Q: What does ωB97X-D3(BJ) give for the post-reaction complex of the ligand exchange IrCl3 + SiH(CH3)3 → IrHCl2 + SiCl(CH3)3 in the gas phase (triplet)?
A: The Ir–Cl distance (bond broken in the reaction) is 2.60 Å, the iridium-chlorine bond order from Mayer analysis for the bond that the reaction breaks is 0.28, the Si–H distance (bond broken in the reaction) is 4.73 Å, the silicon-hydrogen bond order from Mayer analysis for the bond that the reaction breaks is 0.00, the d(Ir–H) for the bond formed by the reaction is 1.53 Å and the Ir-H Mayer bond order (bond formed by the reaction) is 0.96.

Task: estimate the ωB97X-D3(BJ) result for the ligand-exchange pathway from IrCl3 + Al(C2H5)3 to Ir(C2H5)Cl2 + Al(C2H5)2Cl in the gas phase.
Answer: length of the reacting Ir–Cl bond in the first reactant 2.18 Å, MBO(Ir–Cl) for the reacting bond in the first reactant 1.14, q$_{Hirshfeld}$(Ir) in the first reactant 0.28 e, reacting Al-C bond distance in reactant 2 1.96 Å, Mayer bond order of the reacting Al-C bond in the second reactant 1.03 and Hirshfeld partial charge on the Al atom of the second reactant 0.57 e